anisotropic Eliashberg theory in PBEsol gives LaPd5 (P6/mmm) a superconducting temperature by anisotropic Eliashberg theory of 1.6 K.
anisotropic Eliashberg theory in PBEsol predicts that orthorhombic AcTc4Ga2 (Cmmm, orthorhombic) has a superconducting temperature by anisotropic Eliashberg theory of 5.4 K.
anisotropic Eliashberg theory in PBEsol predicts that hexagonal ThAg2 (P6/mmm, hexagonal) has a superconducting temperature by anisotropic Eliashberg theory of 0.0 K.
anisotropic Eliashberg theory in PBEsol gives Zr3TcH8 (Pm-3m) a superconducting temperature by anisotropic Eliashberg theory of 0.6 K.
anisotropic Eliashberg theory in PBEsol predicts that C15 CaAl2 has a superconducting temperature by anisotropic Eliashberg theory of 0.0 K.
anisotropic Eliashberg theory in PBEsol gives tetragonal Lu2Mg2Ru (I4/mmm, tetragonal) a superconducting temperature by anisotropic Eliashberg theory of 0.0 K.
anisotropic Eliashberg theory in PBEsol gives cubic PdAgBe4 (F-43m, cubic) a superconducting temperature by anisotropic Eliashberg theory of 0.0 K.
anisotropic Eliashberg theory in PBEsol gives cubic MoTc2Si (Fm-3m, cubic) a superconducting temperature by anisotropic Eliashberg theory of 2.7 K.